Within r²SCAN, Ca8Te3SeF8 in C2/m (remark: doubtful) is found to have a harmonic mean of the directional hole effective masses of 0.527 m₀.
Within r2SCAN+D3(BJ), C20H16Br2 in P-1 (remark: doubtful: the cell isn't fully relaxed) is found to have an electron effective mass of 1.53 m₀.